With PBE, we obtain for La2AlGaO6 [R-3, #148] an enthalpy of mixing ΔH_mix from the R-3c end members LaGaO3 and LaAlO3 of 4.085 meV/atom.